Simulation summary

According to r²SCAN+D3(BJ), WMo3Se4Te4 (P3m1) (+2.25% shear strain between [1-100] and [11-20]) (remark: without LO-TO splitting) has a highest zone-center phonon of 344 cm-1.
According to PET-OMat-S (machine-learned potential), TiNbGeC (P-3m1) has a lowest optical phonon at the zone centre (negative if imaginary) of 102.3 cm⁻¹.
At the hybrid DFT (HSE06) level, NaLa2RuO6 (C2/m) (remark: not the ground state) shows a mean distance from the Na site to its 6 nearest neighbours of 2.274 Å.
At the hybrid DFT (HSE06) level, Hg4CdS5 (I-4m2) shows a theoretical band gap of 0.7 eV.
At the hybrid DFT (HSE06) level, K2SnCl2I4 (C2/m) shows a lowest optical phonon at the zone centre (negative if imaginary) of -26.75 cm⁻¹.
According to mBJ, CaSnN2 (I-42d) has a hole mass (harmonic mean over directions) of 1.706 m_e.
According to DFT (r2SCAN), CsK2Na2H5 (C2/m) (remark: without LO-TO splitting) has a highest zone-center phonon of 802 cm-1.
According to DFT (r2SCAN), Ga2Se2Te (I4_1md) (-1% uniaxial strain along [001]) has a lowest optical phonon at the zone centre (negative if imaginary) of 45.38 cm⁻¹, a mean lattice thermal conductivity at 300 K of 3.149 W/(m K), a lattice thermal conductivity across the c axis at 300 K of 3.240 W/(m K), a lattice thermal conductivity along the c axis at 300 K of 2.969 W/(m K) and a mean lattice thermal conductivity at 300 K with a single isotope of each element of 3.197 W/(m K).